At the DFT-PBEsol level, LuMo6S8 (R-3) shows an electron-phonon-coupling-weighted log-average phonon energy of 4.4 meV, a λ$_L$ (clean limit) of 166 nm, an intrinsic coherence length ξ$_0$ of 89 nm, a relative width of the superconducting gap distribution on the Fermi surface of 58 % and a λ × mean-squared phonon energy of 322 meV².
According to DFT-PBEsol, ScTi$_2$N$_3$ (No. 164) has an electron-phonon-coupling-weighted log-average phonon energy of 38.5 meV, a λ$_L$ (clean limit) of 46 nm, an intrinsic coherence length ξ$_0$ of 164 nm, a relative width of the superconducting gap distribution on the Fermi surface of 45 % and a λ × mean-squared phonon energy of 1096 meV².
According to DFT-PBEsol, Sc$_6$Rh$_7$Al$_{16}$ (No. 225) has an electron-phonon-coupling-weighted log-average phonon energy of 14.6 meV, a λ$_L$ (clean limit) of 137 nm, an intrinsic coherence length ξ$_0$ of 43 nm, a relative width of the superconducting gap distribution on the Fermi surface of 23 % and a λ × mean-squared phonon energy of 246 meV².